DFT results

ScAgNa2Cl6 (R-3)
functional: MACE-MPA-0 (machine-learned potential)
B_0: 27 GPa

MgCaK2P2 (P-4m2)
functional: GGA-PBEsol
B_0: 30 GPa

La2OTeS (Ima2)
functional: MACE-MPA-0 (machine-learned potential)
B_0: 64 GPa

Pt2ZrHfSe4Te4 (Cm)
functional: rVV10
B_0: 39 GPa

ZnY2Mg (P4/mmm)
functional: GGA-PBEsol
B_0: 51 GPa

Ta2Ti4C3N3 (P3m1)
functional: GGA-PBEsol
B_0: 293 GPa

ZnRuZr2 (P4/mmm)
functional: HSE06 hybrid DFT
B_0: 147 GPa

vanadyl arsenate (VAsO5) (P4/nmm)
functional: rVV10
B_0: 67 GPa

RbVOBr4 (C2)
functional: PET-OMat-S (machine-learned potential)
remark: doubtful: it relaxed to a cell whose proportions differ from the given one's by over 8%
B_0: 5 GPa

TiCd6O8 (Fm-3m)
functional: SevenNet-0 (machine-learned potential)
B_0: 125 GPa

InMg2KSe2S2 (Fmm2)
functional: GGA-PBEsol
B_0: 32 GPa

AlIn2Lu (P4/mmm)
functional: HSE06 hybrid DFT
B_0: 64 GPa

PbNaCl3 (Pm)
functional: SevenNet-0 (machine-learned potential)
B_0: 16 GPa

GaIn3TeSe2S (Pm)
functional: PET-MAD-S 1.6 (machine-learned potential)
B_0: 26 GPa

Zn6MoZr (P4/mmm)
functional: HSE06 hybrid DFT
B_0: 102 GPa

CuPtCaSi2 (I-4m2)
functional: HSE06 hybrid DFT
B_0: 114 GPa

Al3InSc2N6 (P-3m1)
functional: HSE06 hybrid DFT
B_0: 238 GPa

NbScS4 (P2/c)
functional: SevenNet-l3i5 (machine-learned potential)
B_0: 65 GPa

AgAuBr6 (R-3)
functional: GGA-PBEsol
B_0: 15 GPa

AuSrBaP (F-43m)
functional: DFT-LDA
B_0: 52 GPa

LaNaTe2 (R-3m)
functional: GGA-PBEsol
B_0: 29 GPa

rock-salt barium oxide, under an applied pressure of 8 GPa
functional: AFQMC
B_0: 114 GPa
expt.: BaO (Fm-3m) at ambient pressure: bulk modulus 72 GPa (adiabatic)

Cs2SbO3F (I4mm)
functional: SevenNet-0 (machine-learned potential)
B_0: 24 GPa

BiCdSbF8 (Cm)
functional: HSE06+D3(BJ)
B_0: 39 GPa